{"compound": "AuAs", "space_group": "P-3m1", "system": "on the lattice of PtAs", "method": "PBEsol", "resistivity–mean free path product in the basal plane [10⁻¹⁶ Ω m²]": 9.928, "ρ × λ parallel to the c axis [10⁻¹⁶ Ω m²]": 13.77}
{"compound": "δ′-niobium nitride", "space_group": "No. 194", "system": "+1.6% strain applied along the [0001] axis", "method": "r2SCAN", "resistivity–mean free path product in the basal plane [10⁻¹⁶ Ω m²]": 32.23, "ρ × λ parallel to the c axis [10⁻¹⁶ Ω m²]": 22.88, "strain energy per atom [meV per atom]": 5.071, "uniaxial stress (+ tensile, − compressive) [GPa]": 9.648}